First-principles data

r²SCAN gives Ti2Sb (I4/mmm, tetragonal) a maximum integrated spin magnetization within an atomic sphere of 0.62 Bohr magnetons.